Simulation summary

An O atom (bonded to 2 Si of the surface) of reacted RuO4 (split into O2Ru (on Si) and 2 × O (on Si)) on Si(100)-(2×1) with every dimer capped by one OH and one H, the OH groups aligned on one side of the row (adsorption density 0.85 nm⁻²) was studied in r2SCAN+rVV10 (remark: other products may be lower), where its shortest bond length O-Si (to the surface) equals 1.66 Å, its longest bond length O-Si (to the surface) equals 1.67 Å and its height above the adsorbate-free surface's top heavy atom equals -1.5 Å.
The band of the symmetric stretch of H bonded to two Ga (mixed with the antisymmetric stretch of H bonded to two Ga; one mode per cell) at the reacting site after the step H2O(g) → OH* + H* (at an adatom and the nearest rest atom (bare Ga and bare Ga)) on clean GaN(0001)-2×2 with Ga adatoms (1.0 nm² surface cell) was studied in DFT (PBEsol) (remark: not checked against measurements; the product may have lower forms; rough, from few k-points), where its infrared intensity (per cell, summed over both in-plane directions) equals 1200 km/mol.
A freestanding 0.19-nm-thick (100)-oriented thin film of cubic Mo$_{3}$Al (Pm$\bar{3}$n) (1 atomic layer, both faces Al/Mo-terminated, 300 K, current along the less conductive in-plane <100> axis) was studied in r2SCAN meta-GGA (remark: not checked against measurements; magnetic here, unlike the bulk, perhaps spuriously; functionals differ widely on its moments), where its ballistic conductance per width equals 1.67 G₀/nm, its ballistic conductance per cross-sectional area equals 0.695 ×10¹⁵ S/m², its ratio to the bulk's ballistic conductance per area equals 1.21, its ratio to the bulk's conductivity (at the same constant relaxation time) equals 1.10 and its share of the ballistic conductance in the better-conducting spin channel equals 50 %.
NH$_{3}$* on (CH$_{3}$)$_{3}$CN-precovered Mo(110), 1.7 (CH$_{3}$)$_{3}$CN nm⁻² (supercell area of 1.75 nm²) was studied in r2SCAN+rVV10//rev-vdW-DF2 (remark: the same calculation in rev-vdW-DF2 missed its lab check on clean surfaces), where its adsorption energy (negative if bound) equals -1.10 eV.